Computed values

* HgCdSeTe (space group #6): HSE06 computed smallest valence-to-conduction band gap at the same k-point 0.504 eV, hole eff. mass (directional harmonic avg.) 0.120 m_e
* Mn2Sn (space group P4/nmm): HSE06 DOS near EF (about ±0.2 eV) 0.274 states/eV per atom, spin polarization near EF 0.76 %, maximum local spin moment 4.380 μ_B
* Al4SbN3 (space group Cm): LDA (remark: doubtful) DOS near EF (about ±0.4 eV) 0.230 states/eV per atom
* Zn6SSe4Te (space group #156): PET-MAD-S 1.6 (machine-learned potential) frequency of the lowest Γ-point optical mode (negative values denote imaginary frequencies) 32.41 cm⁻¹, κl,avg (300 K) 11.53 W/(m·K), κL perpendicular to c at 300 K 12.48 W/(m·K), c-axis component of the lattice thermal conductivity tensor at 300 K 9.623 W/(m·K), κl,avg (300 K, no isotope scattering) 12.01 W/(m·K)
* ScIrCu (space group Cmcm): PBEsol frequency of the lowest Γ-point optical mode (negative values denote imaginary frequencies) 88.52 cm⁻¹
* InCuMg2Se4 (space group #8): MACE-MPA-0 (machine-learned potential) bulk modulus K 46 GPa
* SnCoIn2 (space group #194): PBEsol net magnetization 0.2 μ_B/atom
* LaKSe2 (space group #166): TASK computed band gap Eg 3.6 eV
* SnSr2Ge2 (space group #10): HSE06 computed band gap Eg 0.0 eV
* HgZnCd2Be2S6 (space group #8): vdW-DF-cx+U electron effective mass 0.17 m_e
* Al2AsSb (space group #160): PBEsol on HSE06 bands+SOC one-third of the trace of the electron mobility tensor at 300 K 2895 cm² V⁻¹ s⁻¹, electron mobility in the ab plane at 300 K 3095 cm² V⁻¹ s⁻¹, μe,∥c (300 K) 2496 cm² V⁻¹ s⁻¹, μe along the stress axis at 300 K 2496 cm² V⁻¹ s⁻¹, average electron mobility perpendicular to the stress at 300 K 3095 cm² V⁻¹ s⁻¹, hole mobility at 300 K averaged over x, y and z 647.2 cm² V⁻¹ s⁻¹
* ScGd3O (space group #221), at 4.5 GPa: HSE06 (remark: not the ground state) average volume per atom 23 Å³ per atom
* FeInCl6 (space group #2): r2SCAN average volume per atom 23 Å³ per atom
* Si3CO8 (space group P1): r2SCAN mean electronic dielectric constant ε∞ 2.178, n_avg (long-wavelength limit, mean over directions) 1.476
* HfSeH2 (space group #160), -2.25% biaxial strain in the (0001) plane, other dimensions held: MACE-MPA-0 (machine-learned potential) (remark: without LO-TO splitting) highest optical phonon frequency at Γ 1295 cm⁻¹
* AlGaIn2P4 (space group #8): GFN1-xTB (tight binding) highest phonon frequency at q = 0 for the cell used in the calculation 401.0 cm⁻¹